DFT results

crystal  case  theory  remark  energetically favoured defect charge q throughout the energy gap of 4H-SiC [e]
Si dangling bond (backed by two C and one N) with an added F near the nitrided SiO$_2$/4H-SiC(11$\bar{2}$0) interface  0.7 Å on the 4H-SiC side of interface 1  HSE06  one site in one model; shallow levels aren't counted; a lower structure may be missing  0.00